Calculated properties

## BN in the cubic F-43m structure with 3.12% of the B atoms replaced by Be (2.7×10²¹ cm⁻³), neutral dopants on a regular lattice, r2SCAN cell of the dopant-free crystal, SOC off
TASK on r²SCAN geometries results
remark: the same calculation in HSE06 missed its lab check
m_opt (pristine host, rigid-band model, equal hole density): 0.693 mₑ
unscreened plasmon energy of the undoped host at matched hole density in the rigid-band approximation (RBA): 2.30 eV

## bare MgO(100) surface, reaction Mg* + 2 HCl(g) + 2 THF(g) → Mg vacancy holding 2 H + MgCl2(THF)2(g) at a top Mg atom (originally bonded to 5 O), 1.41 nm² surface cell
HSE06-D3(BJ)//r²SCAN+rVV10 results
remark: not checked against measurements
total reaction energy per atom removed: -1.13 eV

## rutile (titanium dioxide), W_{Ti} defect, charge 0, spin 1, about Cs symmetry, nucleus: Ti with 6 O at 1.88 to 2.01 Å, 2.89 Å from the atom with the most spin
r²SCAN on HSE06 geometries results
remark: hardly checked against measurements for such a metal; much of the isotropic part may be the PAW potential's error; the orbital term is left out, and may be large; in a test radical the isotropic part was over 25% off the all-electron value
A_iso(⁴⁷Ti): 0.26 MHz

## Si(100)-(2×1) with H-saturated dimers (1 H on each dimer Si), one impact of a neutral 5 eV H atom, 0° incidence (along the normal), aimed 0.1 Å from the top Si atom, passing an H 1.4 Å above the top at 0.58 Å and an Si at the top at 0.10 Å, slab temperature 0 K, depths from the uppermost host atom, positive into the slab
r²SCAN molecular dynamics results
remark: one trajectory, not a mean
instantaneous separation r between the projectile and its nearest neighbour at 11.9 fs: 1.15 angstrom
instantaneous separation r between the projectile and its nearest neighbour at 14.9 fs: 1.68 angstrom
instantaneous separation r between the projectile and its nearest neighbour at 22 fs: 1.38 angstrom
instantaneous separation r between the projectile and its nearest neighbour at 29.4 fs: 2.02 angstrom
instantaneous separation r between the projectile and its nearest neighbour at 36.9 fs: 2.55 angstrom
instantaneous separation r between the projectile and its nearest neighbour at 44.8 fs: 3.15 angstrom

## supported Mn_4 cluster on bare GaAs(110), lowest-energy structure found, unreacted with the surface
HSE06+D3(BJ)//r²SCAN+rVV10 results
remark: the same calculation in r2SCAN+rVV10 missed its lab check; may include a change of the surface itself; an atom lies within the surface; rests on an intact structure that is metastable against reacting with the surface; its magnetic state differs between methods
Eb/n relative to isolated adatoms (positive = attractive): 0.11 eV
average binding energy per atom of the supported cluster, free-atom reference (positive = bound): 2.20 eV
ΔE of fission into supported clusters of size 2 and 2: 0.54 eV

## WO3 (amorphous), reaction W-O + NH3 → W-NH2 + H-O of one molecule with one W-O bond, host alone without the guest molecule, one representative 1.93 Å bond in a 109° W–O–W linkage, with 6 O ligands on the W to be attacked and 2 W on the leaving O
r²SCAN+rVV10 results
remark: a learned potential made the glass; its cells are open ones, with large voids
partial charge of the attacked tungsten from Bader analysis: 3.07 e
Bader charge on the leaving O atom: -1.04 e

## β-silicon nitride, Zn_{i} defect, neutral defects at 1e20 cm⁻³
HSE06 (partly with r²SCAN force constants) + T-matrix and Boltzmann transport results
remark: the same calculation in r2SCAN missed its lab check; this method makes the pure crystal's conductivity far too high; rough, as an atom is too loosely held to be harmonic
mean phonon-defect scattering rate at 2 THz (force-constant perturbation only): 0.81 ns⁻¹
mean phonon-defect scattering rate at 3 THz (force-constant perturbation only): 19 ns⁻¹
mean phonon-defect scattering rate at 4 THz (force-constant perturbation only): 24 ns⁻¹
mean phonon-defect scattering rate at 6 THz (force-constant perturbation only): 47 ns⁻¹
mean phonon-defect scattering rate at 8 THz (force-constant perturbation only): 80 ns⁻¹
mean phonon-defect scattering rate at 12 THz (force-constant perturbation only): 130 ns⁻¹

## bare RuAl(110), ordered monolayer of the carboxylic acid C13H23F3O2 (R-COOH → RCOO* + ½ H2, R = 12,12,12-trifluorododecyl), 3.19 molecules per nm², 2 per cell
optB88-vdW on rev-vdW-DF2 geometries results
remark: not checked against measurements; r2SCAN+rVV10's magnetism here may be an artefact
SAM formation energy per molecule vs the unfunctionalized surface and gas-phase precursor (negative if exothermic): -2.74 eV

## a-InGaO (In:Ga = 1:2), O atom (bonded to 2 In and 2 Ga; 3.69 Å from the defect) at an O vacancy (charge +2; the missing O was bonded to 1 In and 2 Ga; nearest metals Ga at 2.1 Å, In at 2.1 Å, Ga at 2.2 Å, Ga at 2.6 Å and Ga at 3.4 Å)
DFT-r2SCAN results
remark: such values missed their lab check; a learned potential made the glass; the sign means little, as η is near 1
¹⁷O QCC (C_Q): -1.54 MHz
EFG tensor asymmetry: 0.95

## *CH3CH2I → *CH2CH2I + *H on N(CH3)2*-precovered Mo(110), 4.5 N(CH3)2* nm⁻², surface cell area 1.12 nm²
harmonic transition-state theory on rev-vdW-DF2 results
remark: this method missed its lab check on clean surfaces' barriers; the layer rearranges into a higher form than its reference, and a lower one may exist; a lower path, on which other bonds change too, may exist; may be too fast, as any rise to the separated fragments isn't counted; a reactant or product has no intact minimum
log10 γ (reaction probability per gas-phase collision with the surface, no blocking by the layer, 300 °C): -6.8

## gas-phase reaction Mo(MeCp)(CO)2(NO) + SiH(OSiH3)3 → MoH(CO)2(NO) + Si(OSiH3)3(cyclo[C(CH3)CHCHCHCH]), second reactant: a molecular model of a hydride; surface modeled: silica
PBE0-D3(BJ)//ωB97X-D3(BJ) results
remark: not checked against measurements
ΔrH(298 K): 292.0 kJ mol⁻¹

## SiHCl3 adsorbed at a hydroxylated β-Ga2O3(010) surface with 5.8 singly coordinated and 5.8 bridging OH per nm², adsorbed as the whole molecule, 0.73 per square nanometre
r²SCAN+rVV10 results
remark: not checked against measurements; at best metastable, as a reacted form is lower in r2SCAN+rVV10; a bond of the surface opens
energy of adsorption, negative when adsorption is favorable: -1.48 eV

## bare (10-10) surface of AlN, etch step *AlCl + Cl2(g) → *AlCl-Cl + Cl (on 1 Al), where Cl is shared with Al (Cl2 splitting its Cl-Cl bond; once the site has reacted with 1 Cl2), 0.93 nm² surface cell
HSE06-D3(BJ)//r²SCAN+rVV10 results
remark: not checked against measurements
adsorption energy E_ads before reaction (negative = exothermic): -0.95 eV

## a-GaZnO (Ga:Zn = 1:1), O atom (neighbours Ga at 1.94 Å (which has 4 O), Zn at 2.01 Å (4 O), Zn at 2.04 Å (4 O), Ga at 2.14 Å (4 O); 2.61 Å from the defect) at an O vacancy (charge 0; the missing O was bonded to 3 Ga; nearest metals Ga at 1.6 Å, Ga at 1.7 Å, Ga at 2.4 Å, Zn at 3.0 Å and Zn at 3.4 Å)
LAK with a full core hole on r²SCAN geometries results
remark: such values missed their lab check; a learned potential made the glass
chemical shift of the O K absorption edge onset vs. the same atom with the defect absent: -0.14 eV
shift in the center of gravity of the O K-edge absorption relative to the same atom without the defect: -0.15 eV

## tetragonal hafnium silicate (space group I4_1/amd), Gd_{Hf} defect
DD-RSH-CAM results
shortest Gd–O separation, defect charge +1: 2.16 angstrom
off-center displacement of Gd (charge state +1): 0.21 angstrom
shortest Gd–O separation, defect charge 0: 2.18 angstrom
off-center displacement of Gd (charge state 0): 0.11 angstrom
shortest Gd–O separation, defect charge -1: 2.25 angstrom
off-center displacement of Gd (charge state -1): 0.00 angstrom

## In atom dissolved interstitially in amorphous La2O3, EF = E_CBM − Eg/2
DFT-r2SCAN results
remark: not checked against measurements; a learned potential made the glass
most stable charge state: 1 e